DFT results

[DFT-r2SCAN] ZnIrAsO₆ (P-31c, no. 163) (remark: without LO-TO splitting): top optical phonon = 710 cm-1
[r2SCAN and r2SCAN+rVV10] BaSr₃Sb₂O (I4mm, no. 107) (remark: signs depend on the cell's orientation): ions' part of the Pockels coefficient (r33) = 2.15 pm/V, ions' part of the Pockels coefficient (r13) = -2.02 pm/V, ions' part of the Pockels coefficient (r51) = -1.40 pm/V
[r2SCAN and r2SCAN+rVV10] Ca(PF₆)₂ (P-4m2, no. 115): largest electrons' part of the Pockels coefficient = 0.43 pm/V
[r2SCAN+rVV10] Bi₆SnSe₁₀ (R-3m, no. 166) (remark: without LO-TO splitting): top optical phonon = 182 cm-1
[r2SCAN+U] NiSO4 (Cmcm): rms displacement at 298 K (Ni, a) = 0.075 Å, rms displacement at 298 K (Ni, b) = 0.071 Å, rms displacement at 298 K (Ni, c) = 0.070 Å, rms displacement at 298 K (S, a) = 0.057 Å, rms displacement at 298 K (S, b) = 0.062 Å, rms displacement at 298 K (S, c) = 0.069 Å
[HSE06 + SOC] Cd₅OS₄ (I-4m2, no. 119): undoped carriers of each sign (900 K) = 1e+15 per cm³
[r2SCAN+rVV10] telluronevskite (Bi3TeSe2) (P-3m1): vibrational free energy (50 K) = 15 meV/atom, vibrational free energy (100 K) = 6 meV/atom, vibrational free energy (200 K) = -28 meV/atom, vibrational free energy (298 K) = -73 meV/atom, vibrational free energy (600 K) = -256 meV/atom, vibrational free energy (1000 K) = -560 meV/atom
[DFT-r2SCAN] Cs₂PaF₇ (C2/c, no. 15): energy of formation = -3.77 eV/atom